Calculated properties

Formula  System  Method  Remark  Mean ICOHP of the intact back bonds to Zr before the modification (surface O bonded to 1 H of the added atoms) [eV]  Mean ICOHP of the intact back bonds to Zr after the modification (surface O bonded to 1 H of the added atoms) [eV]
structurally rearranged, initially clean (001) face of monoclinic ZrO2 that has adsorbed 5.6 HCl molecules per square nanometer  1.07 nm² surface cell  r2SCAN+rVV10  a rebuilt layer, which a real surface needn't reach; from a provisional projection  -6.64  -4.56